Within DFT (PBE), ordered In₀.₂₅Al₀.₇₅Sb₀.₂₅As₀.₇₅ [Cm, #8] is found to have a calculated smallest direct gap of 0.921 eV. Mn₃Ni₄O₁₂Zn [Im3̄, #204] was studied in DFT (r2SCAN), where its largest spin moment on one atom equals 3.760 μB.